Within r2SCAN, Sn4Ag2Au (C2/m, No. 12) (biaxial ε∥ = +3%, (001) plane) is found to have a volume of 24 Å^3/atom.
Cd2CaP2 (P-3m1, No. 164) (biaxial ε∥ = +1%, (0001) plane) was studied in PBEsol (remark: without LO-TO splitting), where its top zone-centre optical mode equals 252 cm⁻¹.
CrWSi3C5 (P3m1, No. 156) (in the WTiSi3C5 lattice) was studied in r2SCAN, where its mean distance to the closest neighbouring atom equals 1.929 Å and its average nearest-neighbor distance at the 4-coordinate Cr site equals 1.980 Å.
Within PBEsol, Cd4SSe2Te (P2/m, No. 10) is found to have a calculated band gap Eg of 0.0 eV.
Within r2SCAN, HfCo5 (F-43m) is found to have a calculated band gap Eg of 0.0 eV.
BaCsAs (P-62m, No. 189) was studied in r2SCAN (remark: doubtful: the cell is unstable against strain in DFT), where its C11 equals 17.72 GPa, its C12 equals 40.13 GPa, its C13 equals 12.23 GPa, its C33 equals 37.48 GPa and its C44 equals 3.42 GPa.
GaNi2PtSc4 (R-3m, No. 166) was studied in r2SCAN+rVV10, where its volume equals 17 Å^3/atom.
Within PBEsol, CuCa4O5 (I4/m, No. 87) is found to have a volume of 13 Å^3/atom.